1. tetragonal intermetallic Co2Pt in I4/mmm, tetragonal, (110) slab, 9.3-Å-thick slab: HSE WF 4.49 eV
2. tetragonal intermetallic AuCuIn in I4/mmm, tetragonal, (001) slab, 6.8-Å-thick slab: HSE (remark: doubtful) WF 4.14 eV
3. HfAu5Zn4 in P4/mmm, (110) surface, 8.8 Å film: HSE12 WF 4.52 eV
4. tetragonal hafnium tungsten oxide (HfWO4) in I41md, tetragonal, (110) slab, 9.6-Å-thick slab: GGA-PBEsol WF 4.37 eV